Simulation summary

LDA run on cubic ordered Zn0.5Cd0.5Al2O4 [No. 216], neutral Al vacancy (V_{Al}), 28 atoms per supercell, pure elements as reference (remark: doubtful: it includes the strain energy of another functional's geometry) finished: E_f = 12.15 eV
SevenNet-0 (machine-learned potential) run on rhombohedral Hf2W2C3 [No. 166], neutral Hf vacancy (V_{Hf}), 28 atoms per supercell, pure elements as reference finished: E_f = 3.50 eV